Simulation summary

Within dielectric-dependent r2SCAN hybrid on r2SCAN geometries, Sb substituting for Si at an undissociated 60° dislocation in elemental silicon (Si) in #227 (Burgers vector 1/2⟨110⟩, line along ⟨110⟩, glide plane (111), core structure: glide set, with a 5/7 ring and its core atoms paired along the line, one defect per 15.4 Å of line) (remark: the same calculation in r2SCAN missed its lab check) is found to have a binding energy to the dislocation (positive if they attract, charge +1) of 0.49 eV.